Simulation summary

DFT (PBEsol) run on lithium aluminum indium telluride Li2AlInTe4 [I-4] finished: density = 4.459 g/cm³, mean distance to the nearest neighbour = 2.672 Å, lattice constant a = 6.391 Å, lattice constant c = 12.15 Å, mean distance from In to its 4 nearest neighbours = 2.790 Å, mean distance from Al to its 4 nearest neighbours = 2.621 Å
hybrid DFT (HSE06) run on potassium sodium tantalum oxide KNaTa2O6 [P4/mmm], N replacing O (NO) (4-fold site), substitution level 1/24 finished: calculated gap between filled and empty levels = 1.995 eV, net spin moment of the cell = 1 μB, largest spin moment on one atom = 0.610 μB
r2SCAN+D3(BJ) run on indium gallium sulfide InGaS3 [R3c], (11-20)-oriented surface, 6.4 Å thick finished: surface energy = 0.54 J/m²
PET-MAD-S 1.6+D3(BJ) (machine-learned potential) run on InGaSe2 [R3m] finished: elastic constant C44 = 10.36 GPa